{"compound": "SiO2 on Si(111), abrupt model", "method": "r2SCAN with HSE06 band edges", "remark": "the glass was annealed by switching bonds; doubtful; this method missed its lab check", "CBM of SiO2 above the VBM of Si [eV]": 3.76}
{"compound": "epitaxial SrTiO3 on Ge(001), with 0 added O atoms", "method": "r2SCAN with HSE06 band edges", "remark": "this method failed its lab check", "CBM of SrTiO3 above the VBM of Ge [eV]": 1.16}